DFT results

We ran r²SCAN on tetragonal V3WRe (I4mm) and found that its net magnetic moment is 0.0 μB per atom.

We ran GGA-PBEsol on ScW2B4 (Immm) and found that its volume is 10 Å³ per atom.

When rhombohedral BiInTeSe (R3m) is calculated with HSE06+D3, the formation energy is -0.3 eV per atom.

When hexagonal BaPdO3 (P6_3cm) is calculated with HSE, the volume is 15 Å³ per atom.

We ran r2SCAN+U on alpha-copper(II) iodate and found that its bulk modulus is 37 GPa.

When Xe (fcc, Fm-3m) is measured, the density is 3560 kg/m³. When Xe (solid, Fm-3m) is measured, the cohesive energy is 0.17 eV per atom. When hexagonal close-packed xenon is calculated with r2SCAN+rVV10, the density is 3.79 g/cm³, the energy above competing phases is -169 meV/atom and the cohesive energy is 0.17 eV/atom.

We ran r2SCAN+rVV10 on a hexagonal BiInS2(0001) slab (P6_3/mmc) and found that its surface energy is 0.3 J/m².

When tetragonal AgCu8Be4AuSi4B2S20 (I-4) (temperature: 300) is calculated with r²SCAN, the share of the heat-carrying phonons' scattering that is by four-phonon collisions at 300 K by the Boltzmann equation in r2SCAN is 14.6 % and the free path beyond which half of the heat is carried at 300 K by the Boltzmann equation in r2SCAN is 19.2 nm.